Computed values

Within r2SCAN, an O atom (bonded to 2 In, 1 Ga and 1 Zn; 3.82 Å from the defect) at interstitial H (charge -1; as H on metal; nearest metals In at 1.8 Å, In at 2.3 Å, In at 2.7 Å, In at 3.0 Å and Ga at 3.2 Å) in In-Ga-Zn oxide (amorphous, 3:1:1 metal atomic ratio) (remark: such values missed their lab check; a learned potential made the glass; usually not the lowest form at this charge) is found to have a ¹⁷O quadrupole coupling constant (C_Q) of 3.05 MHz and an EFG asymmetry parameter η of 0.82.

O_i near the interfaces of HfO2 with a SiO2 interlayer on Si(110) (1.6 Å into the amorphous HfO2 from interface 3, the second interface of SiO2 with HfO2, bonded to 2 Hf + 1 O at charge 0, bonded to 3 Hf at charge -2) was studied in HISS (remark: one site in one model; one charge is only metastable; the defect moves or rebonds away from this site; the same calculation in HSE06 missed its lab check), where its (0/-2) charge transition level above the Si VBM equals -0.38 eV.